compound  symmetry  case  theory  remark  result
tetragonal Li2MnCoAs2  P-4m2  point defect Cd_Li, 1-in-8 replacement  GGA-PBE  doubtful  near-Fermi-level density of states (DOS, window half-width ≈ 0.4 eV) 0.586 states/eV per atom; spin polarization around the Fermi energy 0.39 %; net spin magnetisation per cell 6.33 μB; largest single-site spin moment (m_max) 2.520 μB
tetragonal YRu2Si2  I4/mmm  (100) facet, t_film = 8.3 Å  rev-vdW-DF2  doubtful: the average over energy may be far from the value at the Fermi level itself, and can even change the other way  near-Fermi-level density of states (DOS, window half-width ≈ 0.2 eV) 0.753 states/eV per atom